We ran PBEsol on monoclinic Ca$_2$Bi$_2$Te$_3$SeBr$_2$ [Cm, monoclinic] and found that its formation energy is -1.05 eV atom⁻¹.